Simulation summary

| formula | symmetry | system | method | remark | result |
|---|---|---|---|---|---|
| amorphous In-Ga-O with In:Ga = 2:1 | - | In atom (bonded to 6 O at 2.10 to 2.56 Å), melt-quench model no. 2, without defects | r2SCAN | such values missed their lab check, which had only other elements; a learned potential made the glass | indium-115 quadrupolar coupling C_Q 103 MHz; EFG tensor asymmetry 0.58 |
| pyridine adsorbed on AlN(0001), with NH2 on three in four of the top Al atoms and NH3 on the rest | - | not dissociated, surface concentration 1.00E14 cm-2 | r²SCAN+rVV10 | the slab has an unscreened polarization field | distortion energy of the surface on adsorption 0.01 eV; adsorbate deformation energy 0.00 eV; interaction energy between the distorted adsorbate and distorted surface -0.53 eV; E_c^nl contribution to E_ads -0.30 eV |
| Ca-doped, O-deficient tetragonal ZrO2 (P42/nmc) with Ca on 3.12% of cation sites and compensating vacancies on 1.56% of O sites | - | epitaxial constraint: polar phase (111), biaxial strain +3%, orientation of lowest energy for this phase, 1 SQS, Zr31CaO63 | LDA | not checked against measurements; the tetragonal cell is distorted, and is tetragonal only on average | calculated bandgap (counting any defect levels) 3.68 eV |
| gaseous SiF3(StBu) | - | name: (tert-butanethiolato)trifluorosilane | ωB97X-D3(BJ) | - | net Hirshfeld charge on the Si atom 0.52 e; charge on each fluorine atom by Hirshfeld partitioning -0.18 e; Hirshfeld charge on the tert-butanethiolato ligand 0.03 e |
| wurtzite GaN | P6_3mc | point defect Fe_{i}, charge +3, spin 5/2, about C3v symmetry, nucleus: Ga with 4 N at 1.93 to 1.99 Å, 3.87 Å from the atom with the most spin, mean of 3 alike | HSE06 | the isotropic part lacks core polarization | isotropic hyperfine parameter a(⁶⁹Ga) -2.37 MHz; Ga-69 dipolar hyperfine constant A_dip (A∥ = A_iso + 2A_dip) 0.32 MHz |
| bare TiN(100) | - | reaction Hf(NMe2)4 → C8H23HfN4* + H* (by C-H scission, with the H going to the surface's N; Hf(NMe2)4 = tetrakis(dimethylamido)hafnium), 1.16 nm² cell | r²SCAN+rVV10 | this method missed its lab check on barriers; crowded by its periodic images | activation energy E_a referenced to the adsorbed state 1.31 eV; TS energy relative to separated reactants -1.73 eV |
| an adlayer of Cp on Rh(211) | - | 1.78 nm² cell | rev-vdW-DF2 | - | Φ(θ = 3.9 nm⁻²) 3.94 eV; average Bader charge per adsorbate at a coverage of 3.9 nm⁻² -0.23 e; Φ(θ = 4.5 nm⁻²) 4.15 eV; average Bader charge per adsorbate at a coverage of 4.5 nm⁻² -0.24 e |
| a-InGaZnO (In:Ga:Zn = 3:1:1) | - | O atom (bonded to 3 In at 2.06 to 2.19 Å), melt-quench model no. 2, without defects | HSE06 on r²SCAN geometries | such values missed their lab check; a learned potential made the glass | ¹⁷O quadrupolar coupling constant C_Q 5.55 MHz |